Simulation summary

1. SrZnGa2S5 [No. 19]: DFT-r2SCAN formation energy -1.19 eV/atom
2. KAl3Si [I4mm], (100) surface: DFT-r2SCAN work function 3.19 eV